DFT (r2SCAN) gives the (110) surface of SrCu2Al2 (space group I4/mmm) a specific surface energy of 1.10 J/m^2.